Computed values

the reaction CH3CO* → CH2CO* + H* on Ir(111) precovered with 15.5 Zn per nm², 1.03 nm² cell | rev-vdW-DF2 (remark: this method missed its lab check on clean surfaces' barriers) | activation barrier relative to the adsorbed reactant: 1.63 eV | activation barrier for the back reaction starting from separately adsorbed products: 0.52 eV | change in transition-state energy from the clean surface, with both energies relative to the gas: 2.19 eV
surface reaction ZnF(ads) → Zn(ads) + F(ads) on Mo(110) | RPBE//rev-vdW-DF2 (remark: the saddle is mainly another motion than the bond's breaking) | activation barrier relative to the adsorbed reactant: 0.05 eV
SiHOCH(CH3)2_ad → SiOCH(CH3)2_ad + H_ad on TiSi2(021) (C49 phase, Si termination, axes b > c > a) | rev-vdW-DF2 (remark: this method missed its lab check; the surface itself rearranges) | activation barrier relative to the adsorbed reactant: 0.17 eV
reaction Al(CH3CH(CH2)CH3)(dmap)* → Al(CH3CH(CH2)CH3)* + dmap* on Al-terminated θ-CuAl2(001), dmap: 1-dimethylamino-2-propoxide | r2SCAN+rVV10//rev-vdW-DF2 (remark: the same calculation in rev-vdW-DF2 missed its lab check; DFT didn't follow the whole path) | activation barrier relative to the adsorbed reactant: 1.21 eV
*Al(C2H5)F → *Al(C2H5) + *F on Al3Ta(110) (Al-terminated) | rev-vdW-DF2 (remark: this method missed its lab check; the top lies below the separated reactants or products) | activation barrier relative to the adsorbed reactant: 0.57 eV
reaction SiN(C(CH3)(NCH3))(CH3)* → Me-amd* + Si* on Sc/Si-terminated ScSi(010) (axes c < a < b), Me-amd: N,N'-dimethylacetamidinate | RPBE//rev-vdW-DF2 (remark: the program warned about an electronic state) | activation barrier relative to the adsorbed reactant: 0.06 eV
ring opening of adsorbed cyclo[CCH(O)CH2CH2CCHCHCH] to CCHCHCHCCH2CH2CHO* on Rh(111) | RPBE//rev-vdW-DF2 | activation barrier relative to the adsorbed reactant: 0.76 eV
the reaction AlH2I* → AlHI* + H* on Al-terminated γ-TiAl(110) | r2SCAN+rVV10//rev-vdW-DF2 (remark: the same calculation in rev-vdW-DF2 missed its lab check; a bond is so stretched that an adsorbate may be little more than its pieces; the slab's lower magnetic state isn't used) | activation barrier relative to the adsorbed reactant: 0.14 eV
breakdown of CHCHC already adsorbed on N/Ti-terminated TiN(100) into CHC* and CH* | r2SCAN+rVV10//rev-vdW-DF2 (remark: the same calculation in rev-vdW-DF2 missed its lab check) | activation barrier relative to the adsorbed reactant: 1.85 eV
the reaction SiH2I* → SiHI* + H* on Mo/Si-terminated tetragonal MoSi2(110) | RPBE//rev-vdW-DF2 | activation barrier relative to the adsorbed reactant: 0.32 eV
ring opening of adsorbed cyclo[C(CC)CCCCHCH] to CCHCHC(CC)CC* on Ru(10-11) | r2SCAN+rVV10//rev-vdW-DF2 (remark: the same calculation in rev-vdW-DF2 missed its lab check) | activation barrier relative to the adsorbed reactant: 0.82 eV
splitting of surface-bound SiIN(C(CH3)(NCH3))(CH3) into surface-bound SiN(C(CH3)(NCH3))(CH3) and one I adatom on the IrSi(011) slab terminated by silicon (bulk cell edges b < a < c) | RPBE//rev-vdW-DF2 | activation barrier relative to the adsorbed reactant: 0.49 eV
reaction Ta(N(CH3)2)* → Ta(CH3NCH2)* + H* on N-terminated ε-TaN(10-11) | r2SCAN+rVV10//rev-vdW-DF2 (remark: the same calculation in rev-vdW-DF2 missed its lab check; the barrier may be too low, as DFT didn't follow the whole path) | activation barrier relative to the adsorbed reactant: 0.51 eV
the reaction CHOH* → COH* + H* on Al-terminated Al3Ti(110) | r2SCAN+rVV10//rev-vdW-DF2 (remark: the same calculation in rev-vdW-DF2 missed its lab check) | activation barrier relative to the adsorbed reactant: 0.58 eV
reaction Al(C2H5)(Cp)* → Al(Cp)* + C2H5* on Al/Ni-terminated NiAl(110) | RPBE//rev-vdW-DF2 | activation barrier relative to the adsorbed reactant: 0.32 eV
the reaction SiH3Cl* → SiH2Cl* + H* on Si-terminated TiSi(210) (axes b < c < a) | r2SCAN+rVV10//rev-vdW-DF2 (remark: the same calculation in rev-vdW-DF2 missed its lab check) | activation barrier relative to the adsorbed reactant: 0.20 eV | apparent activation energy relative to the gas-phase reactant: -1.27 eV